Simulation summary

[r²SCAN+D3(BJ)] S (P3221): lowest zone-centre optic mode frequency (negative when imaginary) = 122.7 cm-1
[DFT-PBEsol] GaAl3As4 (Amm2), -1.5% uniaxial strain along [100]: lowest zone-centre optic mode frequency (negative when imaginary) = 60.92 cm-1